First-principles data

Cu$_{2}$In$_{3}$La$_{3}$Rh [#189] by DFT-r2SCAN -> Cu 3d PDOS per atom integrated over occupied states 9.7, occupied Cu 3d band centre relative to E$_{F}$ -3.16 eV, In 5s PDOS per atom integrated over occupied states 1.1, occupied In 5s band centre relative to E$_{F}$ -5.62 eV, In 5p PDOS per atom integrated over occupied states 2.1, occupied In 5p band centre relative to E$_{F}$ -2.13 eV
In$_{6}$MoO$_{12}$ [#148] by DFT-r2SCAN -> In 5s PDOS per atom integrated over occupied states 0.5, centre of gravity of the occupied In 5s states with respect to the top of the valence band -4.60 eV, In 5p PDOS per atom integrated over occupied states 0.7, centre of gravity of the occupied In 5p states with respect to the top of the valence band -2.89 eV, Mo 4d PDOS per atom integrated over occupied states 3.3, centre of gravity of the occupied Mo 4d states with respect to the top of the valence band -3.95 eV
BaLu$_{2}$Se$_{4}$ [#62] by r²SCAN+rVV10 -> Ba 5p PDOS per atom integrated over occupied states 6.0, centre of gravity of the occupied Ba 5p states with respect to the top of the valence band -12.54 eV, Lu 5d PDOS per atom integrated over occupied states 1.8, Lu 4f PDOS per atom integrated over occupied states 14, centre of gravity of the occupied Lu 4f states with respect to the top of the valence band -4.37 eV, Se 4p PDOS per atom integrated over occupied states 4.9
AuBa$_{8}$Zn$_{2}$ [#12] by DFT-r2SCAN -> Ba 5p PDOS per atom integrated over occupied states 6.0, occupied Ba 5p band centre relative to E$_{F}$ -14.49 eV, Au 5d PDOS per atom integrated over occupied states 9.8, occupied Au 5d band centre relative to E$_{F}$ -4.42 eV, Zn 3d PDOS per atom integrated over occupied states 10, occupied Zn 3d band centre relative to E$_{F}$ -7.07 eV
CeNa$_{3}$Sb$_{2}$Te$_{6}$ [#12] by r²SCAN+rVV10 -> Te 5s PDOS per atom integrated over occupied states 1.8, centre of gravity of the occupied Te 5s states with respect to the top of the valence band -10.91 eV, Te 5p PDOS per atom integrated over occupied states 4.7, centre of gravity of the occupied Te 5p states with respect to the top of the valence band -2.32 eV
Au$_{2}$Ga$_{4}$Y$_{3}$ [#12] by DFT-r2SCAN -> Y 4d PDOS per atom integrated over occupied states 2.1, occupied Y 4d band centre relative to E$_{F}$ -2.73 eV, Au 5d PDOS per atom integrated over occupied states 9.5, occupied Au 5d band centre relative to E$_{F}$ -5.36 eV, Ga 4s PDOS per atom integrated over occupied states 1.1, occupied Ga 4s band centre relative to E$_{F}$ -6.98 eV
Ac$_{2}$RhSi$_{3}$ [#69] by DFT-r2SCAN -> Si 3p PDOS per atom integrated over occupied states 2.8, occupied Si 3p band centre relative to E$_{F}$ -3.03 eV
AuNi$_{4}$Tm [#216] by DFT-r2SCAN -> Tm 5d PDOS per atom integrated over occupied states 2.5, occupied Tm 5d band centre relative to E$_{F}$ -2.82 eV, Ni 3d PDOS per atom integrated over occupied states 8.9, occupied Ni 3d band centre relative to E$_{F}$ -1.63 eV, Au 5d PDOS per atom integrated over occupied states 9.6, occupied Au 5d band centre relative to E$_{F}$ -4.76 eV
NpO$_{5}$Pu [#15] by r²SCAN+U -> Np 6d PDOS per atom integrated over occupied states 1.5, centre of gravity of the occupied Np 6d states with respect to the top of the valence band -4.00 eV, Np 5f PDOS per atom integrated over occupied states 3.7, centre of gravity of the occupied Np 5f states with respect to the top of the valence band -1.56 eV, Pu 6d PDOS per atom integrated over occupied states 1.4, centre of gravity of the occupied Pu 6d states with respect to the top of the valence band -4.06 eV
Bi$_{3}$Mo$_{2}$O$_{12}$Sc [#15] by DFT-r2SCAN -> Bi 6s PDOS per atom integrated over occupied states 1.8, centre of gravity of the occupied Bi 6s states with respect to the top of the valence band -7.74 eV, Bi 6p PDOS per atom integrated over occupied states 1.2, centre of gravity of the occupied Bi 6p states with respect to the top of the valence band -3.65 eV, Sc 3d PDOS per atom integrated over occupied states 1.1, centre of gravity of the occupied Sc 3d states with respect to the top of the valence band -2.57 eV
Ag$_{2}$La$_{3}$Y [#26] by DFT-r2SCAN -> Ag 4d PDOS per atom integrated over occupied states 9.7, occupied Ag 4d band centre relative to E$_{F}$ -5.12 eV
Cl$_{6}$InK$_{2}$Pu [#14] by r²SCAN+U -> K 3p PDOS per atom integrated over occupied states 6.0, centre of gravity of the occupied K 3p states with respect to the top of the valence band -12.99 eV, In 5s PDOS per atom integrated over occupied states 1.9, centre of gravity of the occupied In 5s states with respect to the top of the valence band -2.18 eV, In 5p PDOS per atom integrated over occupied states 0.7, Pu 6d PDOS per atom integrated over occupied states 1.8